formula, symmetry, system, functional, remark, result
Al3Rh2Ti, -, "slab cut parallel to the (110) plane, about 8 Å thick (on the ordered crystal's own axes), with Ru for the outermost Al", GGA-PBEsol, -, mean distance to the nearest neighbour 2.451 Å; height between the outermost atoms 6.684 Å; distance from a replaced site to the nearest atom of the rest of the film 2.324 Å
As4Ga4InN, "Cm, no. 8", "(0 1 0) facet, 7.8 Å film", r2SCAN meta-GGA, -, mean distance to the nearest neighbour 2.246 Å; distance between the film's outermost nuclei 6.849 Å; shortest distance between two atoms 1.875 Å
BaCuScSe3, "P21/m, no. 11", "(0 1 0) facet, 8.0 Å film", HSE06 hybrid DFT, -, mean distance to the nearest neighbour 2.578 Å; distance between the film's outermost nuclei 6.888 Å; shortest distance between two atoms 2.366 Å
C14 Laves phase GdOs2, -, "(10-10) facet, 4.6 Å film", GGA-PBEsol, -, mean distance to the nearest neighbour 2.660 Å; distance between the film's outermost nuclei 3.335 Å; shortest distance between two atoms 2.341 Å
Mo2S3Te3W, "Cm, no. 8", "2D sheet, 1 layer", r2SCAN+D3(BJ), -, mean distance to the nearest neighbour 2.515 Å; height between the outermost atoms 3.368 Å; lattice constant a 3.350 Å; lattice constant b 17.41 Å
Ba2NbO4, "I4/mmm, no. 139", "(0 0 1) facet, 19.8 Å film", r2SCAN meta-GGA, -, mean distance to the nearest neighbour 2.232 Å; distance between the film's outermost nuclei 17.33 Å; shortest distance between two atoms 1.959 Å
NbRu4Ti3, "P4/mmm, no. 123", "(1 1 0) facet, 4.3 Å film", r2SCAN meta-GGA, -, mean distance to the nearest neighbour 2.517 Å; distance between the film's outermost nuclei 2.220 Å; shortest distance between two atoms 2.491 Å
MoNbW4, "C2/m, no. 12", "(1 0 0) facet, 11.7 Å film", r2SCAN meta-GGA, -, mean distance to the nearest neighbour 2.641 Å; distance between the film's outermost nuclei 10.09 Å; shortest distance between two atoms 2.545 Å
Ba3O6Ti2, "I4/mmm, no. 139", "(1 0 1) facet, 3.9 Å film", r2SCAN meta-GGA, -, mean distance to the nearest neighbour 2.070 Å; distance between the film's outermost nuclei 2.815 Å; shortest distance between two atoms 1.775 Å
Hf3Zn2, "P4/mmm, no. 123", "(1 1 0) facet, 4.6 Å film", r2SCAN meta-GGA, -, mean distance to the nearest neighbour 2.811 Å; distance between the film's outermost nuclei 2.436 Å; shortest distance between two atoms 2.772 Å
KBaHgSb, F-43m, "(110) surface, 8.7 Å film", HSE06 hybrid DFT, -, mean distance to the nearest neighbour 3.512 Å; distance between the film's outermost nuclei 6.535 Å; shortest distance between two atoms 3.452 Å
Nb3S4, "P-3m1, no. 164", "2D sheet, 1 layer", r2SCAN+D3(BJ), -, mean distance to the nearest neighbour 2.485 Å; height between the outermost atoms 9.763 Å; lattice constant a 3.285 Å
CoO6Sb2, "P-31m, no. 162", "(11-20) facet, 10.4 Å film", r2SCAN meta-GGA, not the ground state, mean distance to the nearest neighbour 1.973 Å; distance between the film's outermost nuclei 9.815 Å; shortest distance between two atoms 1.901 Å
hexagonal OZr, -, "(10-11) facet, 5.2 Å film", r2SCAN meta-GGA, -, mean distance to the nearest neighbour 2.098 Å; distance between the film's outermost nuclei 4.401 Å; shortest distance between two atoms 2.035 Å
Al3As3InSb, "P3m1, no. 156", "(11-20) facet, 4.2 Å film", HSE06 hybrid DFT, -, mean distance to the nearest neighbour 2.454 Å; distance between the film's outermost nuclei 2.868 Å; shortest distance between two atoms 2.394 Å
InGaSe3, Cmc21, "sheet, 1 layer", r2SCAN+D3(BJ), -, mean distance to the nearest neighbour 2.460 Å; height between the outermost atoms 7.541 Å; lattice constant a 3.918 Å; lattice constant b 6.462 Å
Ta5W, Cmmm, "(010) surface, 13.8 Å film", r2SCAN meta-GGA, -, mean distance to the nearest neighbour 2.780 Å; distance between the film's outermost nuclei 11.51 Å; shortest distance between two atoms 2.736 Å
ScSe2, -, "slab cut parallel to the (001) plane, about 10 Å thick, with Te for the outermost Se", GGA-PBEsol, -, mean distance to the nearest neighbour 2.592 Å; height between the outermost atoms 9.302 Å; distance from a replaced site to the nearest atom of the rest of the film 2.558 Å
InLa2Zn, "P4/mmm, no. 123", "(1 1 0) facet, 13.3 Å film", r2SCAN meta-GGA, -, mean distance to the nearest neighbour 3.251 Å; distance between the film's outermost nuclei 10.90 Å; shortest distance between two atoms 3.166 Å
S3Sb2, "P21/c, no. 14", "2D sheet, 2 layers", HSE06+D3, -, mean distance to the nearest neighbour 2.441 Å; height between the outermost atoms 7.997 Å; mean spacing of the layers 5.221 Å
AgCuLaY, -, "slab cut parallel to the (110) plane, about 8 Å thick, with Au for the outermost Ag", GGA-PBEsol, -, mean distance to the nearest neighbour 2.927 Å; height between the outermost atoms 5.255 Å; distance from a replaced site to the nearest atom of the rest of the film 2.886 Å
SrMgZn2Ge2, -, "(11-20) film, about 9 Å thick (on the ordered crystal's own axes), with In for the outermost Zn", GGA-PBEsol, -, mean distance to the nearest neighbour 2.697 Å; height between the outermost atoms 7.579 Å; distance from a replaced site to the nearest atom of the rest of the film 2.705 Å
AuIrLa3, "Cmcm, no. 63", "(1 1 0) facet, 11.9 Å film", r2SCAN meta-GGA, -, mean distance to the nearest neighbour 2.826 Å; distance between the film's outermost nuclei 10.38 Å; shortest distance between two atoms 2.612 Å
IrNi5, "P-62m, no. 189", "(10-10) facet, 7.5 Å film", GGA-PBEsol, -, mean distance to the nearest neighbour 2.404 Å; distance between the film's outermost nuclei 6.029 Å; shortest distance between two atoms 2.389 Å